First-principles data

Task: estimate the r²SCAN result for Hf₂Co₆C in No. 225 (in the ferromagnetic phase).
Answer: calculated bandgap energy 0.0 eV

Q: What does HSE give for rhombohedral LaFeO3 in R-3c (remark: doubtful)?
A: The calculated bandgap energy is 1.9 eV.

Task: estimate the LDA result for La₂SnCl₂ in No. 166.
Answer: calculated bandgap energy 0.2 eV

Task: estimate the HSE result for ordered Ga₀.₂₅Sc₀.₇₅N in No. 44.
Answer: calculated bandgap energy 2.3 eV